Simulation summary

## chalcopyrite AgFeSe₂
vdW-DF-cx results
spin moment of Fe: 3.00 μB